Crystal; Symmetry; System; Theory; Result; expt.
Rh2O3(II)-type Cr2O3; -; double counting: following, bands: r2scan, kelvin: 600, wavelength: 633; r²SCAN+DMFT at 600 K with no U on the anions, paramagnetic, at long wavelengths; long-wavelength refractive index from DMFT 2.55; Cr2O3 (R-3c): refractive index = 2.5 (at 671 nm)
Cu4Mn13Al11Te32; P-4, no. 81; -; a learned potential, at 300 K with vibrations, on a structure that the potential relaxed and DFT didn't; volume at room temperature from a machine-learned potential including vibrational effects 30.43 A^3/atom; -
PaMnGe; C2/m; -; DFT-r2SCAN; net spin moment 0.00 Bohr magnetons per atom; -
BaNd2MnSeS4; C2/m, no. 12; -; DFT-HSE06; "birefringence Δn (λ = 193 nm, HSE06 bands) 0.066; n(193 nm, HSE06) 2.26"; -
BaCu14O8; P3121; -; r²SCANh; net spin moment 0.00 Bohr magnetons per atom; -
CaY4ReIr2AlH24; R3m, no. 160; -; Meep, on r²SCAN with the gap of HSE06; "wire-grid polarizer extinction ratio at 193 nm 37.2 dB; wire-grid transmission for the passed polarisation at 193 nm 24 %"; -
WMo2O6; P-31m, no. 162; -; r²SCAN+U; bulk modulus B_0 241 GPa; -
AgMgAuSnTe4; I-4; temperature: 300; Boltzmann equation in PET-MAD, on a structure that the potential relaxed and DFT didn't; mean ratio of phonon linewidth to phonon frequency at room temperature from the Boltzmann equation with MLIP force constants 28.63 %; -